Calculated properties

Within r²SCAN on r²SCAN+rVV10 geometries, a surface Hf atom (bonded to 4 O, and to 2 Cl of the adsorbate; 0.8 Å below the adsorbate-free surface's top heavy atom) beside reacted TaCl5 (split into Cl4Ta (on Hf and O) and Cl (on Hf)) on bare monoclinic-phase HfO2 (001) substrate (coverage 0.95 per nm²) (remark: the surface is metastable, as it has a lower form; other products may be lower) is found to have a Bader charge of Hf (ground state) of 2.54 e and a Bader charge of Hf (with the core hole, counting its charge) of 2.65 e.